β-Ga2O3 in C2/m, vanadium (V, which isn't a vacancy) on Ga's site, charge +1, spin 1/2, on the Ga site with 6 O at a mean 2.00 Å, about Cs symmetry, nucleus: V with 6 O at 1.87 to 2.07 Å, part of the defect and with the most spin / HSE06 (remark: transition-metal guests' couplings missed their lab check; the orbital term is left out, and may be large) / A_iso(⁵¹V): -111 MHz / ⁵¹V anisotropic hyperfine coupling constant b (A_∥ = A_iso + 2b): -109 MHz
2H-AlN, vanadium substitutional on aluminum, charge 0, spin 1, about C3v symmetry, nucleus: V with 4 N at 1.96 to 2.01 Å, part of the defect and with the most spin / DD-PBE0 on HSE06 geometries (remark: transition-metal guests' couplings missed their lab check; the orbital term is left out, and may be large) / A_iso(⁵¹V): -94.6 MHz / ⁵¹V anisotropic hyperfine coupling constant b (A_∥ = A_iso + 2b): 12.1 MHz
Si-I, defect pair of gold at a substitutional site and vanadium at an interstitial site, charge +1, spin 1/2, about C2v symmetry, nucleus: V with 9 Si at 2.43 to 2.77 Å and 1 Au at 2.75 Å, part of the defect and with the most spin / r²SCAN on HSE06 geometries (remark: transition-metal guests' couplings missed their lab check; the ground state is unsure; may be spin-contaminated; the orbital term is left out, and may be large) / A_iso(⁵¹V): -21.9 MHz / ⁵¹V anisotropic hyperfine coupling constant b (A_∥ = A_iso + 2b): 20.2 MHz
4H-SiC in P6₃mc, no. 186, defect pair of a vanadium substitutional on silicon and a missing carbon atom, 4H polytype, charge +1, spin 1, on the hexagonal site of C and the hexagonal site of Si, about C3v symmetry, nucleus: V with 3 C at 2.01 to 2.02 Å, part of the defect and with the most spin / r²SCAN on HSE06 geometries (remark: transition-metal guests' couplings missed their lab check; the orbital term is left out, and may be large) / A_iso(⁵¹V): 14.1 MHz / ⁵¹V anisotropic hyperfine coupling constant b (A_∥ = A_iso + 2b): 3.16 MHz
β-Si3N4 in P63/m, vanadium (V, which isn't a vacancy) on Si's site, charge -1, spin 1, about Cs symmetry, nucleus: V with 4 N at 1.88 to 1.94 Å, part of the defect and with the most spin / HSE06 (remark: transition-metal guests' couplings missed their lab check; the orbital term is left out, and may be large) / A_iso(⁵¹V): -95.5 MHz / ⁵¹V anisotropic hyperfine coupling constant b (A_∥ = A_iso + 2b): -17.6 MHz